Simulation summary

In experiments on unstrained BeO (alpha, P63mc), the electronic permittivity is 3 (300 K, approximate). In experiments on unstrained BeO (hexagonal, P63mc), the refractive index is 1.719 (293 K).
Q: What does PBEsol+D3(BJ) give for wurtzite BeO (P63mc) (+2.25% shear strain between [1-100] and [11-20])?
A: The lowest optical-branch frequency at the BZ center (negative for an imaginary mode) is 321.2 cm^-1, the ⟨ε∞⟩ is 3.126 and the direction-averaged n(0) is 1.768.

Task: estimate the BEEF-vdW result for In3Ta (I4/mmm).
Answer: lowest optical-branch frequency at the BZ center (negative for an imaginary mode) 71.16 cm^-1

Task: estimate the AM05 result for Bi3CsSn4 (P4/mmm).
Answer: lowest optical-branch frequency at the BZ center (negative for an imaginary mode) 21.97 cm^-1

Task: estimate the DFT-r2SCAN result for B2CrFe (Amm2).
Answer: lowest optical-branch frequency at the BZ center (negative for an imaginary mode) 275.7 cm^-1